| Crystal | Space group | Case | Theory | Remark | Result |
|---|---|---|---|---|---|
| Fe2Pt2Ni5 | C2/m, No. 12 | - | r²SCAN+rVV10 | - | DOS within ~0.2 eV of EF 0.795 states/eV per atom; DOS spin polarization near EF -61.81 %; maximum local spin moment 3.165 μB |
| wurtzite ZnSe | - | zinc-site silver, 1/18 substitution | r²SCAN+rVV10 | doubtful | total magnetization of the cell 0.267 μB; maximum local spin moment 0.040 μB |
| Ta2Co | I4/mcm, No. 140 | cobalt-site cadmium, 1/8 substitution | PBEsol | - | energy of substitution 2.92 eV |
| scheelite-type EuMoO4 | - | (001) facet, 5.8 Å thick film | HSE06 | - | conduction band minimum below the vacuum level 3.24 eV |
| CrIr2Rh | I-4m2 | (100) surface, 7.5 Å film | r2SCAN | - | vacuum work function 4.98 eV |
| TiAl2 | P63/mmc, No. 194 | (10-10) facet, 8.8 Å thick film | HSE06 | - | computed bandgap 0.00 eV |
| Sr6SiSn2 | P-62m, No. 189 | - | PBEsol | - | stiffness matrix element C44 22.30 GPa; ν_VRH 0.243; longitudinal wave speed cL in a polycrystal 3.632 km/s; S-wave velocity of the polycrystalline material 2.115 km/s; Debye temperature ΘD from the average sound velocity 212.8 K |
| FePtPdNi | I-4m2, No. 119 | (100) facet, 7.6 Å thick film | PBEsol | - | average nearest-neighbor distance ⟨dNN⟩ 2.549 Å; slab thickness d between the centres of the outermost atoms 5.803 Å; shortest nearest-neighbor distance 2.530 Å |
| Pd3AuCu2Sn8 | Pm | - | r2SCAN | - | DOS within ~0.4 eV of EF 0.362 states/eV per atom; ΔE_mix vs. R-3m Pd2CuSn4 and R-3m Au2CuSn4 -1.672 meV per atom |
| La4BiAs2Se | P2/m, No. 10 | neutral antisite arsenic on the selenium sublattice, pure-element reservoirs, 32-atom supercell | PET-MAD-S 1.6 (machine-learned potential) | - | ΔEf 1.20 eV |
| Y4In2O | I4/mmm, No. 139 | neutral vacancy on the oxygen sublattice, simulation box of 35 atoms | r2SCAN | - | mean outward relaxation of the nearest neighbours around the defect -0.004 Å; maximum host-atom displacement 0.128 Å |
| AlPS3Se | P1 | As substituting for S (site 2 of 3), 1 in 18 | PBEsol | doubtful | computed widest band gap in the vicinity of the Fermi level 0.657 eV |
| Ta2Nb | I4/mmm, No. 139 | - | vdW-DF-cx | - | DOS within ~0.2 eV of EF 1.420 states/eV per atom; Fermi velocity averaged over the Fermi surface 4.821 10⁵ m/s |
| MgSnIn4S8 | R3m | neutral S vacancy (next to 4 In), 28-atom cell | OFR2 | doubtful: the average over energy may be far from the value at the Fermi level itself, and can even change the other way | DOS within ~0.4 eV of EF 0.166 states/eV per atom |
| Pt4Ag2SeS5 | Cm | - | r2SCAN | - | E_form -0.43 eV per atom |
| MgAg8Sn2 | C2/m, No. 12 | (110) facet, 7.9 Å thick film | r²SCAN+rVV10 | - | DOS within ~0.2 eV of EF 0.405 states/eV per atom |
| Pb4CdS3Se2 | R3m, No. 160 | (11-20) facet, 8.3 Å thick film | EV93 | - | ionization energy 4.42 eV |
| Ti2WNi | P4/mmm | (110) surface, 6.6 Å film | HSE06 | doubtful: it includes the strain energy of another functional's geometry | specific surface energy 2.58 J/m2 |
| MoSn5 | I4/mcm | - | PBEsol | - | cell volume per atom 23.2 Å3/atom |
| ZrSnS4 | Pmc21, No. 26 | nanosheet, 2-layer-thick film | HSE06+D3 | - | computed bandgap 1.19 eV |
| Ir3RhIn4 | I4/mmm, No. 139 | neutral antisite indium on the iridium sublattice (14-fold site), simulation box of 32 atoms | PBEsol | - | DOS within ~0.4 eV of EF 0.526 states/eV per atom |
| ScPt6Al | P4/mmm, No. 123 | neutral interstitial boron, simulation box of 32 atoms | optB88-vdW | - | DOS within ~0.4 eV of EF 0.482 states/eV per atom |
| Zr2RhAu6 | C2/m, No. 12 | (001) facet, 18.7 Å thick film | vdW-DF2 | - | vacuum work function 4.59 eV |
| GaAl5N6 | P3m1, No. 156 | nitrogen-site carbon (site 5 of 6), doped with 16.7% carbon | HSE06 | - | computed highest occupied to lowest unoccupied eigenvalue gap 0.000 eV |